## zincblende Si0.5Ge0.5, Pt dopant on a Si site (PtSi), chemically ordered alloy, defect charge +1, spin state S = 1/2, approximate point group C3v
HSE results
remark: sensitive to the k-mesh
net spin on all the Ge atoms: 0.51 electrons
net spin on all the Pt atoms: 0.22 electrons
net spin on all the Si atoms: 0.27 electrons

## germanium, Mo substitutional (MoGe), measured lattice parameter, q = 0, total spin 1, roughly tetrahedral (Td)
PBEsol on HSE06 geometries results
net spin on all the Ge atoms: 0.32 electrons
net spin on all the Mo atoms: 1.68 electrons